DFT results

When the elementary step CHCCHCHCHCCH* + * → CHCCHCHCHCC* + H* on Rh(100) is calculated with optB88-vdW//rev-vdW-DF2 (remark: the same calculation in rev-vdW-DF2 missed its lab check), the activation energy (Ea) relative to the adsorbed reactant state is 0.94 eV.
We ran HSE on Be on Al's site next to Zn on Al's site in wurtzite AlN [P63mc] (charge -1, spin 1/2, about Cs symmetry, nucleus: N with 3 Al at 1.85 to 1.86 Å and 1 Zn at 1.96 Å, 3.32 Å from the atom with the most spin) and found that its net p-electron spin within the atom's projector augmented-wave sphere is 0.025 electrons.